Simulation summary

At the DFT-LDA level, a (101)-oriented Zr$_{2}$TiZn$_{3}$ surface (space group No. 123) (9.2 Å film) shows a work function φ of 4.1 eV. According to HSE06 hybrid DFT, In$_{3}$Ag$_{5}$ (space group No. 38) has a DOS near E$_{F}$ (about ±0.4 eV) of 0.248 states/eV per atom and an alloy formation energy referenced to the P63/mmc phases of silver and indium of -61.67 meV/atom. At the mBEEF level, a neutral B interstitial defect (B$_\text{i}$) in Mg$_{2}$IrCu$_{3}$ (space group No. 166) (24-atom cell) shows a DOS near E$_{F}$ (about ±0.4 eV) of 0.329 states/eV per atom. At the HSE06 hybrid DFT level, a Co dopant on an Ir site (Co$_\text{Ir}$) in Zr$_{3}$Ir (space group No. 5) (1 in 8) shows an energy of substitution of 2.5 eV. According to DFT (PBEsol), Zn substituting for Ga in Sc5Ru4Ga (space group P4/mmm) (1 in 4) (remark: doubtful) has an energy of substitution of 0.5 eV. According to HISS+SOC, ordered In$_{0.8}$Ga$_{0.2}$P$_{0.8}$Sb$_{0.2}$ (space group No. 44) has an electron band mass of 0.09 m0. According to HSE06 hybrid DFT, a (010) film of Rb2AgNbS4 (about 14 Å thick, with Se for the outermost S) has a computed smallest direct gap of 2.360 eV. According to r2SCAN meta-GGA, the (110) surface of Ra2Sn (space group Fm-3m) (9.0 Å film) has a work function φ of 2.6 eV. According to DFT-LDA, a P dopant on a C site (P$_\text{C}$) in Ge$_{3}$SiC (space group No. 12) (1 in 6) (remark: doubtful: it includes the strain energy of another functional's geometry) has an energy of substitution of -1.9 eV. According to rev-vdW-DF2+U+SOC, KAuCl4 (space group P21/c) has a computed max. energy gap near E$_{F}$ of 2.332 eV and a computed gap between the highest occupied and lowest unoccupied levels of 1.376 eV. At the DFT (PBEsol) level, a (110)-oriented Mg$_{2}$AuAg surface (space group No. 225) (6.9 Å film) shows a surface energy γ of 1.0 J/m². According to DFT (PBEsol), a (001)-oriented FeSi-type PtAl surface (9.7 Å film) has a work function φ of 4.6 eV. At the HSE06 hybrid DFT level, a (11-20)-oriented Mg$_{4}$IrPdIn$_{2}$ surface (space group No. 187) (9.2 Å film) (remark: doubtful) shows a DOS near E$_{F}$ (about ±0.2 eV) of 0.392 states/eV per atom. According to HSE12s, a 2D slab of hexagonal ditungsten trinitride (2 layers) has a work function φ of 7.6 eV. At the r2SCAN meta-GGA level, the (101) surface of Zr4AlAs (space group P4/mcc) (6.3 Å film) shows an average distance from each atom to its closest neighbor of 2.760 Å, a distance between the top and bottom atomic planes of the slab of 4.914 Å and a minimum atomic pair distance r$_{min}$ of 2.683 Å. At the HSE06 hybrid DFT level, Cd substituting for Zn in chalcopyrite ZnSnAs2 (space group I-42d) (1 in 8) (remark: doubtful: it includes the strain energy of another functional's geometry) shows an energy of substitution of 0.4 eV.